Computed values

At the HISS level, one added water molecule (whole or as two hydroxyls) in amorphous InGaZnO4 (at a site beside a void where it rests at charge 0 as two hydroxyls, with O bonded to In at 2.15 Å, In at 2.25 Å, Ga at 2.27 Å, and O bonded to Zn at 2.05 Å, Zn at 2.12 Å, In at 2.38 Å) (remark: a learned potential made the glass; not checked against measurements, and a related check on crystals missed; one site in one model) shows an energy change on splitting the molecule into two hydroxyl groups of -0.27 eV.

At the HSE06 level, a single H2O inserted into amorphous In-Ga-Zn oxide (1:2:1 cation ratio) as an intact molecule or an OH pair (at a site beside a void where it rests at charge 0 as two hydroxyls, with O bonded to Ga at 2.06 Å, In at 2.19 Å, In at 2.39 Å, and O bonded to Ga at 1.90 Å, Zn at 2.20 Å, Zn at 2.32 Å) (remark: a learned potential made the glass; not checked against measurements, and a related check on crystals missed; one site in one model; includes a lasting rearrangement of the glass) shows an energy change on splitting the molecule into two hydroxyl groups of -0.92 eV.

According to DD-PBE0, one added water molecule (whole or as two hydroxyls) in amorphous In-Ga-Zn oxide (In:Ga:Zn = 1:3:6) (at a site beside a void where it rests at charge 0 as two hydroxyls, with O bonded to Zn at 1.93 Å, Zn at 1.93 Å, and O bonded to Ga at 1.86 Å, Zn at 1.92 Å) (remark: a learned potential made the glass; not checked against measurements, and a related check on crystals missed; one site in one model; includes a lasting rearrangement of the glass) has an energy change on splitting the molecule into two hydroxyl groups of -0.67 eV.

According to HISS, one added water molecule (whole or as two hydroxyls) in amorphous In-Ga oxide (In:Ga = 3:1) (at a site beside a void where it rests at charge 0 as two hydroxyls, with O bonded to Ga at 1.95 Å, In at 2.14 Å, In at 2.30 Å, and O bonded to Ga at 1.88 Å, In at 2.24 Å) (remark: a learned potential made the glass; not checked against measurements, and a related check on crystals missed; one site in one model; includes a lasting rearrangement of the glass) has an energy change on splitting the molecule into two hydroxyl groups of -1.32 eV.

At the DD-PBE0 level, a-Ga2O3 containing one excess H2O as molecular water or two hydroxyls (at a site beside a void where it rests at charge 0 as two hydroxyls, with O bonded to Ga at 1.89 Å, Ga at 1.92 Å, and O bonded to Ga at 1.93 Å, Ga at 2.14 Å) (remark: a learned potential made the glass; not checked against measurements, and a related check on crystals missed; one site in one model) shows an energy change on splitting the molecule into two hydroxyl groups of -0.97 eV.

At the r²SCAN level, a single H2O inserted into amorphous In-Ga-Zn oxide (5:1:6 cation ratio) as an intact molecule or an OH pair (at a site beside a void where it rests at charge 0 as two hydroxyls, with O bonded to Zn at 2.09 Å, In at 2.27 Å, In at 2.30 Å, and O bonded to Zn at 1.96 Å, Zn at 2.05 Å, Zn at 2.23 Å) (remark: a learned potential made the glass; not checked against measurements, and a related check on crystals missed; one site in one model; includes a lasting rearrangement of the glass) shows an energy change on splitting the molecule into two hydroxyl groups of -0.24 eV.

At the DD-PBE0 level, one added water molecule (whole or as two hydroxyls) in amorphous In-Zn oxide (In:Zn = 5:1) (at a site beside a void where it rests at charge 0 as two hydroxyls, with O bonded to In at 2.12 Å, In at 2.12 Å, In at 2.19 Å, and O bonded to Zn at 2.13 Å, Zn at 2.15 Å, In at 2.16 Å) (remark: a learned potential made the glass; not checked against measurements, and a related check on crystals missed; one site in one model) shows an energy change on splitting the molecule into two hydroxyl groups of -0.51 eV.

At the HISS level, a single H2O inserted into amorphous In-Ga-Zn oxide (2:1:1 cation ratio) as an intact molecule or an OH pair (at a site beside a void where it rests at charge 0 as two hydroxyls, with O bonded to Zn at 1.97 Å, Zn at 2.04 Å, Ga at 2.08 Å, and O bonded to Zn at 2.01 Å, In at 2.23 Å, In at 2.35 Å) (remark: a learned potential made the glass; not checked against measurements, and a related check on crystals missed; one site in one model; includes a lasting rearrangement of the glass) shows an energy change on splitting the molecule into two hydroxyl groups of -1.12 eV.

At the r²SCAN level, a single H2O inserted into amorphous In-Ga-Zn oxide (2:3:1 cation ratio) as an intact molecule or an OH pair (at a site beside a void where it rests at charge 0 as two hydroxyls, with O bonded to Ga at 1.93 Å, In at 2.21 Å, and O bonded to Zn at 2.04 Å, In at 2.19 Å) (remark: a learned potential made the glass; not checked against measurements, and a related check on crystals missed; one site in one model) shows an energy change on splitting the molecule into two hydroxyl groups of -0.90 eV.

At the DD-PBE0 level, one added water molecule (whole or as two hydroxyls) in amorphous In-Ga-Zn oxide (In:Ga:Zn = 1:1:2) (at a site beside a void where it rests at charge 0 as two hydroxyls, with O bonded to Ga at 1.85 Å, Zn at 2.07 Å, and O bonded to Zn at 2.03 Å, In at 2.19 Å, Zn at 2.44 Å) (remark: a learned potential made the glass; not checked against measurements, and a related check on crystals missed; one site in one model) shows an energy change on splitting the molecule into two hydroxyl groups of -0.49 eV.

According to HISS, one added water molecule (whole or as two hydroxyls) in amorphous In-Zn oxide (In:Zn = 1:5) (at a site beside a void where it rests at charge 0 as two hydroxyls, with O bonded to Zn at 1.94 Å, Zn at 2.08 Å, Zn at 2.12 Å, and O bonded to Zn at 1.95 Å, Zn at 1.99 Å, Zn at 2.44 Å) (remark: a learned potential made the glass; not checked against measurements, and a related check on crystals missed; one site in one model; includes a lasting rearrangement of the glass) has an energy change on splitting the molecule into two hydroxyl groups of -1.14 eV.

According to HSE06, one added water molecule (whole or as two hydroxyls) in amorphous Ga-Zn oxide (Ga:Zn = 5:1) (at a site beside a void where it rests at charge 0 as two hydroxyls, with O bonded to Ga at 1.91 Å, Zn at 2.08 Å, and O bonded to Ga at 1.95 Å, Zn at 2.08 Å, Ga at 2.09 Å) (remark: a learned potential made the glass; not checked against measurements, and a related check on crystals missed; one site in one model) has an energy change on splitting the molecule into two hydroxyl groups of -0.40 eV.

According to HISS, one added water molecule (whole or as two hydroxyls) in amorphous In-Ga oxide (In:Ga = 1:1) (at a site beside a void where it rests at charge 0 as two hydroxyls, with O bonded to In at 2.16 Å, In at 2.16 Å, Ga at 2.17 Å, and O bonded to Ga at 2.09 Å, In at 2.18 Å) (remark: a learned potential made the glass; not checked against measurements, and a related check on crystals missed; one site in one model) has an energy change on splitting the molecule into two hydroxyl groups of -0.05 eV.

At the DD-PBE0 level, a single H2O inserted into amorphous In-Ga-Zn oxide (1:4:1 cation ratio) as an intact molecule or an OH pair (at a site beside a void where it rests at charge 0 as a whole molecule, with O bonded to In at 2.31 Å) (remark: a learned potential made the glass; not checked against measurements, and a related check on crystals missed; one site in one model) shows an energy change on splitting the molecule into two hydroxyl groups of 0.09 eV.

According to HISS, one added water molecule (whole or as two hydroxyls) in amorphous In-Ga-Zn oxide (In:Ga:Zn = 2:1:2) (mean over sites beside voids) (remark: a learned potential made the glass; not checked against measurements, and a related check on crystals missed) has an energy change on splitting the molecule into two hydroxyl groups of -0.21 eV.

At the r²SCAN level, one added water molecule (whole or as two hydroxyls) in amorphous In-Zn oxide (In:Zn = 1:3) (at a site beside a void where it rests at charge 0 as two hydroxyls, with O bonded to Zn at 2.05 Å, Zn at 2.10 Å, In at 2.15 Å, and O bonded to Zn at 2.04 Å, Zn at 2.08 Å, Zn at 2.10 Å) (remark: a learned potential made the glass; not checked against measurements, and a related check on crystals missed; one site in one model) shows an energy change on splitting the molecule into two hydroxyl groups of -0.38 eV.

According to HSE06, a single H2O inserted into amorphous In-Ga-Zn oxide (3:1:1 cation ratio) as an intact molecule or an OH pair (at a site beside a void where it rests at charge 0 as two hydroxyls, with O bonded to Zn at 2.05 Å, In at 2.10 Å, In at 2.53 Å, and O bonded to In at 2.19 Å, In at 2.22 Å, In at 2.33 Å) (remark: a learned potential made the glass; not checked against measurements, and a related check on crystals missed; one site in one model) has an energy change on splitting the molecule into two hydroxyl groups of -0.57 eV.

According to HSE06 (relaxed in HSE06), one added water molecule (whole or as two hydroxyls) in amorphous In-Ga-Zn oxide (In:Ga:Zn = 2:1:3) (at a site beside a void where it rests at charge 0 as two hydroxyls, with O bonded to Zn at 2.01 Å, In at 2.18 Å, In at 2.30 Å, and O bonded to Zn at 1.92 Å, In at 2.13 Å) (remark: a learned potential made the glass; not checked against measurements, and a related check on crystals missed; one site in one model) has an energy change on splitting the molecule into two hydroxyl groups of -0.90 eV.

At the HISS level, a single H2O inserted into amorphous In-Ga-Zn oxide (3:1:2 cation ratio) as an intact molecule or an OH pair (at a site beside a void where it rests at charge 0 as two hydroxyls, with O bonded to In at 2.19 Å, In at 2.21 Å, In at 2.27 Å, and O bonded to Zn at 2.03 Å, In at 2.10 Å) (remark: a learned potential made the glass; not checked against measurements, and a related check on crystals missed; one site in one model; includes a lasting rearrangement of the glass) shows an energy change on splitting the molecule into two hydroxyl groups of -1.48 eV.

According to r²SCAN, one added water molecule (whole or as two hydroxyls) in amorphous Ga-Zn oxide (Ga:Zn = 1:1) (at a site beside a void where it rests at charge 0 as two hydroxyls, with O bonded to Zn at 2.10 Å, Zn at 2.16 Å, Ga at 2.16 Å, and O bonded to Ga at 1.88 Å, Zn at 2.17 Å, Zn at 2.44 Å) (remark: a learned potential made the glass; not checked against measurements, and a related check on crystals missed; one site in one model) has an energy change on splitting the molecule into two hydroxyl groups of -0.44 eV.

According to HSE06, one added water molecule (whole or as two hydroxyls) in amorphous Ga-Zn oxide (Ga:Zn = 1:2) (at a site beside a void where it rests at charge 0 as two hydroxyls, with O bonded to Ga at 1.92 Å, Zn at 2.13 Å, Zn at 2.16 Å, and O bonded to Ga at 1.86 Å, Zn at 2.16 Å) (remark: a learned potential made the glass; not checked against measurements, and a related check on crystals missed; one site in one model) has an energy change on splitting the molecule into two hydroxyl groups of -0.14 eV.

At the r²SCAN level, one added water molecule (whole or as two hydroxyls) in amorphous In-Zn oxide (In:Zn = 1:1) (at a site beside a void where it rests at charge 0 as two hydroxyls, with O bonded to Zn at 1.96 Å, In at 2.11 Å, and O bonded to In at 2.22 Å, In at 2.23 Å, In at 2.55 Å) (remark: a learned potential made the glass; not checked against measurements, and a related check on crystals missed; one site in one model) shows an energy change on splitting the molecule into two hydroxyl groups of -0.37 eV.